First-principles data

vacuum-separated HfO₂ (211) slab containing 5 cation planes and constructed from the antipolar orthorhombic structure (space group Pbca), 10.0 × 5.2 × 5.0 Å cell setting, -3% equibiaxial strain, adsorbate-free
functional: r2SCAN+rVV10
remark: not checked against measurements
σ_11 for bulk material strained to match the film (axis 1 along the 7.04 Å in-plane cell edge, tension positive): -15.25 GPa
σ_22 for bulk material strained to match the film (axis 2 in-plane and perpendicular to the 7.04 Å cell edge, tension positive): -15.60 GPa
absolute off-diagonal in-plane stress σ_xy of the equally strained bulk crystal (x ∥ 7.04 Å lattice vector): 1.35 GPa
σ_surf along the 7.04 Å cell vector (tension-positive convention): 5.03 N/m
τ_⊥ (surface stress normal to the 7.04 Å cell edge, tension positive): 4.93 N/m
surface shear stress magnitude along the 7.04 Å cell vector: 0.43 N/m

(2×2)-O/Ru(0001) (0.25 ML, hcp hollow), surface O atom (bonded to 3 Ru, and to Ru of the adsorbate; 0.1 Å above the adsorbate-free surface's top heavy atom) beside the adsorbed product of the step Ru(EtCp)2 → Ru(EtCp)* + EtCp*, adsorption density 0.99 nm⁻²
functional: r2SCAN+rVV10
remark: the product may have lower forms
minimum O–Ru bond length: 1.99 angstrom
longest O–Ru bond: 2.13 angstrom
O–Ru bond length to the adsorbate: 2.28 angstrom

C on Si's site with added H near the interface of HfO2/SiO2 on Si0.75Ge0.25(001) strained to Si, 3.1 Å into the Si0.75Ge0.25 from interface 1, the upper (001) face of Si0.75Ge0.25 against SiO2
functional: HISS
remark: one site in one model; not checked against measurements
defect passivation energy with a reservoir of H₂ molecules and a mid-gap Fermi level in Si₀.₇₅Ge₀.₂₅ (negative for an exothermic reaction): 0.08 eV

dissociation of adsorbed cyclo[CH₂CHCHCHCHCH] into adsorbed C₆H₆ and H on the Ir(211) surface
functional: rev-vdW-DF2
C-H bond length in the transition state (breaking bond): 1.59 angstrom
transition-state imaginary-mode wavenumber with immobile slab atoms, sign dropped: 807 1/cm
net Bader charge of the adsorbate at the transition state: 0.02 e
zero-point vibrational energy correction to the forward reaction barrier: -0.16 eV